DFT results

1. LaAlH₆ in R-3m, temperature: 600, doping: 21: r2SCAN meta-GGA electron transport effective mass at 600 K and a carrier density of 10²¹ cm⁻³ 0.64 mₑ, Fermi surface complexity factor at an electron concentration of 10²¹ cm⁻³ and 600 K 7.4, doping-optimised n-type power factor along the most favourable axis at 600 K for a 10 fs scattering time 78.5 μW/(cm K²), hole conductivity effective mass at p = 10²¹ cm⁻³ and 600 K 1.04 mₑ, p-type Fermi surface complexity factor Nv*K* (10²¹ cm⁻³, 600 K) 3.7, peak thermoelectric power factor (PF) for holes along the most favourable axis at 600 K with a constant relaxation time of 10 fs 49.3 μW/(cm K²)